Computed values

With DFT-HSE06, we obtain for a (001)-oriented surface of tetragonal Hg<sub>2</sub>Cd<sub>2</sub>ZnSe<sub>5</sub> [I-4m2, No. 119] (terminated by a half layer of Hg over Se and Hg, from the bulk band edges) a conduction band minimum below the vacuum level of 4.83 eV.
Calculations on a (001)-oriented surface of monoclinic Sr<sub>2</sub>CaWO<sub>6</sub> (terminated by 2 O over CaW, from the bulk band edges) with DFT-r2SCAN yield a conduction band minimum below the vacuum level of 2.52 eV.
Calculations on a (001)-oriented surface of tetragonal Si<sub>2</sub>BAs [I-42d, No. 122] (terminated by a half layer of BAs over 2 Si, from the bulk band edges) with DFT-r2SCAN yield a conduction band minimum below the vacuum level of 4.79 eV.
With DFT-HSE06, we obtain for a (20-1)-oriented surface of monoclinic CaGe<sub>4</sub>O<sub>9</sub> [C2, No. 5] (terminated by O over Ge, from the bulk band edges) a conduction band minimum below the vacuum level of 3.97 eV.